Computed values

Q: What does PET-MAD-S 1.6 (machine-learned potential) give for Y3RhGa3Sn2 in P-62m?
A: The formation energy is -0.81 eV atom⁻¹.

Task: estimate the BEEF-vdW result for La3Pt2Cu4 in C2/m.
Answer: mean atomic volume 21.9 Å^3/atom